First-principles data

We ran r2SCAN on the P_Cu–S_Cu defect pair in copper (space group #225) (108-site cell, d_pair = 3.69 Å, site-to-site distance 3.57 Å, 4 host neighbors in common) and found that its minimum S-Cu distance is 2.50 angstrom and its displacement of S from the ideal lattice site is 0.10 angstrom.